Calculated properties

HISS predicts that a complex of substitutional antimony and a vacancy (SbSi–VSi) in diamond cubic Si (net spin 1 μB at charge 0 and 0 μB at charge -1, in a metastable form at charge 0) (remark: the spin is unsure; may be a broken-symmetry spin state; it has rearranged away from the named sites; a lower electronic state was found; other motions may carry the capture; the carrier moves to other atoms on the way, and a lower barrier may exist; one vibration describes it poorly; the carrier changes its orbital on the way; such barriers missed their lab check, and real ones can be far lower) has a Marcus capture barrier (hole capture at charge -1) of 0.22 eV.

r²SCAN+rVV10//rev-vdW-DF2 predicts that AlHI* → AlI* + H* on the Al-terminated Al$_{3}$Ti(110) surface (remark: this method puts whole depositions too far uphill) has a reaction energy (each species adsorbed separately) of 0.07 eV.

BEEF-vdW on rescaled rev-vdW-DF2 geometries predicts that H diffusion into the Pt(111) surface (the most weakly bound atom of an adsorbed layer of 14.8 H atoms/nm² (7 per cell), with the others left on the surface, from its most stable site up to 2.15 Å deep to that 2.15 to 4.3 Å deep) (remark: not checked against measurements) has an overall barrier (without zero-point energy) of 0.17 eV.

TASK on r²SCAN geometries predicts that hydrogen-doped SnO$_{2}$ (space group P42/mnm) with 2.08% of the oxygen substituted (1.1×10²¹ dopant atoms/cm³) (periodic array of neutral dopants, at the undoped r2SCAN lattice, no spin-orbit coupling) (remark: not checked against measurements) has a spectral weight kept by the unfolded band (at the Fermi surface) of 69 %, a share of the band on H (at the Fermi surface) of 0.7 % and a share of the band on the replaced atom before doping (at the Fermi surface) of 0.9 %.

scalar-relativistic r²SCAN gives an isolated pair of neutral H and Xe atoms (lowest electronic state found, head-on collision, by centre-of-mass energy) (remark: not checked against measurements) a distance of closest approach (at 1000 eV) of 0.2115 Å and a distance of closest approach (at 3000 eV) of 0.1126 Å.

DFT-r2SCAN predicts that a single F-for-O substitution in an amorphous InGaZnO$_{4}$ model obtained by cooling at 3 K ps⁻¹ (at an O site originally bonded to Ga at 1.85 Å, Zn at 1.96 Å, In at 2.16 Å, In at 2.38 Å) (remark: a learned potential made the glass; not checked against measurements; one site in one model) has a reaction energy of filling the O vacancy (negative if favourable) (from ½F2, charge 0 when empty and +1 when filled, Fermi level at the conduction band minimum) of -4.08 eV and a reaction energy of filling the O vacancy (negative if favourable) (from ½F2, charge +2 when empty and +1 when filled, Fermi level at the conduction band minimum) of -5.33 eV.

r²SCAN+rVV10 predicts that a top In atom (originally bonded to 3 O and 3 F) carrying 2 OCH3 (the surface has 2 F fewer) on fluorinated bixbyite In2O3(111), with 3.4 F per nm² (1.78 nm² cell) has a Bader charge of the In atom of 1.98 e, a total Bader charge of the ligands of -1.31 e, an outward displacement of the In atom of 0.05 Å, a length of the In atom's shortest bond to the surface of 2.12 Å and a number of the In atom's remaining bonds to the surface of 4.

PBE0-D3(BJ)//ωB97X-D3(BJ) predicts that the gas-phase dissociative ionization e⁻ + 4-NCC6H4NH2 → C6H6N⁺ (SMILES Nc1cc[c]cc1) + CN + 2 e⁻ (parent molecule: 4-aminobenzonitrile) has a thermochemical threshold energy at 0 K of 13.58 eV.